Computed values

When interstitial S in Ga2S3 [Imm2] is calculated with r2SCAN with HSE06 band edges (remark: further charges may be stable), the (0/-2) charge transition level above the VBM is 2.21 eV and the (0/-2) charge transition level below the CBM is 0.37 eV.
We ran DD-RSH-CAM on Mo-site Ta in AgMoO₆P [P2₁/c, No. 14] (4e site (0.38, 0.6, 0.13)) and found that its (0/-1) charge transition level above the VBM is 2.02 eV and its (0/-1) charge transition level below the CBM is 2.81 eV.
When the (11̄0) AgP₁₅ surface [P1̄, No. 2] (terminated by AgP₃ over 2 P, from the bulk band edges) is calculated with r2SCAN+rVV10, the ionisation energy is 5.15 eV.
When Zn-site Al in chalcopyrite zinc silicon phosphide (at the chemical potential limit most favorable to the defect) is calculated with r2SCAN with HSE06 band edges, the formation energy at the VBM for charge state +1 is -0.97 eV and the formation energy at the VBM for charge state 0 is 0.98 eV.
When the Ca-Ca pair (Ca_Zr–Ca_Zr) in monoclinic zirconia [P2₁/c, No. 14] is calculated with DFT-HSE06 (remark: the host may rearrange around Ca_Zr–Ca_Zr(-2)), the (-2/-4) charge transition level above the VBM is 1.98 eV and the (-2/-4) charge transition level below the CBM is 3.23 eV.
We ran DFT-HSE06 on a vacancy of O next to a vacancy of Si in HfSiO4 [I41/amd] (remark: the host may rearrange around v_O–v_Si(-4); v_O–v_Si(-4) may not be converged; v_O–v_Si can rearrange into a lower defect; v_Si(-4) may not be converged; v_Si can rearrange into a lower defect) and found that its binding energy (energy cost of separating the pair) for V_O (q = 0) + V_Si (q = -4) → (V_O–V_Si) (q = -4) is -0.43 eV.
We ran DFT-r2SCAN on B on Si's site next to F on C's site in 4H-SiC [P63mc] and found that its binding energy (energy cost of separating the pair) for B_Si (q = -1) + F_C (q = +3) → (B_Si–F_C) (q = +2) is 3.07 eV and its binding energy (energy cost of separating the pair) for B_Si (q = -1) + F_C (q = +1) → (B_Si–F_C) (q = 0) is 1.78 eV.
We ran DFT-r2SCAN on the (100) Cu₂SiS₃ surface [Cmc2₁, No. 36] (terminated by CuS over SiS, from the bulk band edges) and found that its ionisation energy is 5.06 eV.
When a random solid solution of Hf₀.₅Ti₀.₅S₃ [P2₁/m, No. 11] is calculated with DFT-HSE06, the band gap from the valence band maximum to the conduction band edge near k = (0.2, 0, −0.05) is 1.69 eV, the E_g to the CB edge at the BZ-boundary k-point (0.5, 0, −0.5) is 1.88 eV and the E_g to the CB edge at the BZ-boundary k-point (0.5, 0, 0) is 1.90 eV.
When the (010) C₁₀H₈O₆Zn surface [C2/c, No. 15] (terminated by 2 H over 2 O) is calculated with r2SCAN+rVV10, the surface formation energy is 0.35 J m⁻².
We ran DFT-r2SCAN on a random solid solution of Ga₁.₉₁₇Gd₀.₀₈₃O₃ [C2/m, No. 12] and found that its volume per atom is 10.7 Å^3/atom.
When S vacancy in Bi2Se2S [R3m] is calculated with r2SCAN+rVV10 with HSE06 band edges (remark: further charges may be stable), the free-to-bound emission linewidth at 300 K (hole capture in charge state 0) is 0.32 eV.
We ran r2SCAN with HSE06 band edges on Tm on Zn's site in chalcopyrite ZnGeAs2 [I-42d] (in the growth that favours it most) (remark: further charges may be stable) and found that its formation energy at the VBM for charge state +1 is 1.80 eV, its formation energy at the VBM for charge state 0 is 2.83 eV and its formation energy at the VBM for charge state -1 is 4.32 eV.
When the (100) surface of tau-MnAl [P4/mmm] (ending in half a plane of Mn over Al) is calculated with DFT-r2SCAN, the outward displacement of the outermost Mn atoms relative to the slab centre is -0.07 angstrom.
When a random solid solution of Zn₀.₃₇₅Mg₀.₆₂₅GeAs₂ [I4̄2d, No. 122] is calculated with DFT-r2SCAN, the formation enthalpy is -0.30 eV per atom.
We ran r2SCAN+rVV10 on the (121) olivine-type SnMg₂Se₄ surface (terminated by Se (out of 3 Se) over 2 Se (out of 3 Se) and Se, from the bulk band edges) and found that its ionisation energy is 6.46 eV.
We ran DFT-r2SCAN on a (011) slab of Y₄Al₂O₉ (YAM) [P2₁/c, No. 14] (terminated by a half layer of O over a half layer of O and Al) and found that its energy of filled surface states above the top of the valence band is 0.96 eV, its bulk CBM minus lowest unoccupied surface-state energy is 0.96 eV and its mean of the two principal surface stresses (tension positive) is 1.6 N/m.
We ran r2SCAN+rVV10 with HSE06 band edges on a S vacancy in Sb₄Se₃S₃ [P2₁/m, No. 11] (2e site (0.06, 0.25, 0.88)) (remark: further charges may be stable) and found that its free-to-bound emission linewidth at 300 K (hole capture in charge state -2) is 0.33 eV.
We ran DFT-HSE06 on the (110) surface of Mg3BN3 [P4/mmm] (ending in Mg3BN3 over Mg3BN3, from the bulk band edges) and found that its ionisation energy is 3.90 eV.
We ran DFT-r2SCAN on the (100) B19 PtNb surface (terminated by PtNb over PtNb) and found that its outward displacement of the outermost Nb atoms relative to the slab centre is -0.10 angstrom and its outward displacement of the outermost Pt atoms relative to the slab centre is -0.01 angstrom.
When the (210) TiAl₃N₄ surface [Pm3̄m, No. 221] (terminated by TiN (out of AlTiN₂) over Al₂N₂) is calculated with DFT-r2SCAN, the work function φ is 2.77 eV.
We ran DFT-r2SCAN on a neutral O vacancy in Ba2Bi2O7 [Imma] (site 8h at 0 0.09 0.29, O-rich) and found that its energy of formation is 1.26 eV.
We ran DFT-HSE06 on interstitial F next to interstitial F in bixbyite In2O3 [Ia-3] (remark: F_i–F_i can rearrange into a lower defect) and found that its (-1/-2) charge transition level above the VBM is 1.39 eV and its (-1/-2) charge transition level below the CBM is 1.21 eV.
When the (110) CuPd₃Sc₄ surface [P4/mmm, No. 123] (terminated by CuPd3Sc4 over CuPd3Sc4) is calculated with DFT-r2SCAN, the surface formation energy is 1.32 J m⁻².